(101) face of α-cristobalite (SiO2) bearing 4.9 single silanols (≡Si–OH) per square nanometre, reaction Ta-O-H* + SiCl4 → Ta-O-SiCl3* + HCl (next cycle's ligand exchange; following O-H* + TaCl5 → O-TaCl4* + HCl and then O-TaCl4* + H2O → O-TaCl3(OH)* + HCl and then O-TaCl3(OH)* + H2O → O-TaCl2(OH)2* + HCl and then O-TaCl2(OH)2* + H2O → O-TaCl(OH)3* + HCl and then O-TaCl(OH)3* + H2O → O-Ta(OH)4* + HCl; the grafted Ta is bonded to one O and one OH of the surface), 1.63 nm² supercell by transition-state theory on HSE06-D3(BJ)//r2SCAN+rVV10 (remark: r2SCAN+rVV10 missed its lab check on barriers) -> decadic logarithm of the rate of passage over the barrier (s⁻¹ per empty site) starting from gas at 1 Torr and 100 °C 0.9, decadic logarithm of the rate of passage over the barrier (s⁻¹ per empty site) starting from gas at 1 Torr and 200 °C 0.9, decadic logarithm of the rate of passage over the barrier (s⁻¹ per empty site) starting from gas at 1 Torr and 300 °C 1.0, decadic logarithm of the rate of passage over the barrier (s⁻¹ per empty site) starting from gas at 1 Torr and 400 °C 1.0, log10 of the rate constant (s⁻¹) for reaction from the adsorbed state at 100 °C 5.4, log10 of the rate constant (s⁻¹) for reaction from the adsorbed state at 200 °C 7.1
2×1-reconstructed Si(001) with all other surface sites terminated by Cl, reaction P(SiH3)3(g) → P(SiH3)2* + SiH3* (dissociative adsorption) at the two atoms of one dimer (bare Si and bare Si), 2.36 nm² supercell by transition-state theory on r2SCAN+rVV10 (remark: this method missed its lab check on barriers) -> decadic logarithm of the rate of passage over the barrier (s⁻¹ per empty site) starting from gas at 1 Torr and 600 °C 4.2, decadic logarithm of the rate of passage over the barrier (s⁻¹ per empty site) starting from gas at 1 Torr and 800 °C 3.2, decadic logarithm of the rate of passage over the barrier (s⁻¹ per empty site) starting from gas at 1 Torr and 1000 °C 2.6, log10 of the rate constant (s⁻¹) for reaction from the adsorbed state at 400 °C 10.3, log10 of the rate constant (s⁻¹) for reaction from the adsorbed state at 600 °C 10.8, log10 of the rate constant (s⁻¹) for reaction from the adsorbed state at 800 °C 11.1
β-Si3N4(0001) with 6.0 NH2 and 6.0 NH per nm², reaction N-H* + TiBr4 → N-TiBr3* + HBr (first ligand exchange), 1.50 nm² cell by transition-state theory on HSE06-D3(BJ)//r2SCAN+rVV10 with a ωB97M-V cluster correction (remark: r2SCAN+rVV10 missed its lab check on barriers; a lower path may exist) -> decadic logarithm of the rate of passage over the barrier (s⁻¹ per empty site) starting from gas at 1 Torr and 200 °C 1.2, decadic logarithm of the rate of passage over the barrier (s⁻¹ per empty site) starting from gas at 1 Torr and 300 °C 1.0, decadic logarithm of the rate of passage over the barrier (s⁻¹ per empty site) starting from gas at 1 Torr and 400 °C 0.8, log₁₀(k / s⁻¹), barrier crossed from an intermediate, 100 °C -0.7, log₁₀(k / s⁻¹), barrier crossed from an intermediate, 200 °C 2.1, log₁₀(k / s⁻¹), barrier crossed from an intermediate, 300 °C 4.0
bare GaAs(110), reaction SbH3(g) → SbH2* + H* (dissociative adsorption; SbH2 goes to the Ga atom and H to the As atom) at two bonded surface atoms (bare Ga and bare As), 1.35 nm² surface cell by transition-state theory on HSE06-D3(BJ)//r2SCAN+rVV10 (remark: r2SCAN+rVV10 missed its lab check on barriers) -> decadic logarithm of the rate per available site in 1/s, from the gas phase over the barrier, at 1 Torr and 400 °C 1.1, decadic logarithm of the rate per available site in 1/s, from the gas phase over the barrier, at 1 Torr and 550 °C 1.4, decadic logarithm of the rate per available site in 1/s, from the gas phase over the barrier, at 1 Torr and 700 °C 1.7, log10 of the rate constant in s⁻¹ from the adsorbed state at 400 °C 5.4, log10 of the rate constant in s⁻¹ from the adsorbed state at 550 °C 6.7, log10 of the rate constant in s⁻¹ from the adsorbed state at 700 °C 7.7